Simulation summary

- perovskite CaIrO3, (010)-oriented surface: r2SCAN meta-GGA oxygen adsorption energy calculated with the r²SCAN functional 2.25 eV, OOH adsorption energy (r2SCAN) 3.01 eV, r²SCAN adsorption energy difference ΔE_O − ΔE_OOH -0.76 eV